Calculated properties

r²SCAN predicts that the SnAlPtRhHf<sub>2</sub>Li<sub>2</sub> (11-20) surface [R3m] has a work function of 3.33 eV.
r2SCAN+rVV10 gives Zr<sub>3</sub>PbO<sub>2</sub> [Pc] a largest atomic moment of 0.13 μB, a magnetisation of 0.02 T, a size of the spin polarisation at Fermi level of 11 % and a lead of parallel spins over the best other order of 6 meV per magnetic atom.
r2SCAN+U predicts that La<sub>2</sub>CuO<sub>4</sub> (lanthanum copper oxide) [P2<sub>1</sub>/c] has a net moment of 0.00 μB/atom.
r²SCAN gives In<sub>2</sub>CuSi<sub>2</sub>N<sub>5</sub> [Pnma] a volume of 12.5 Å³/atom.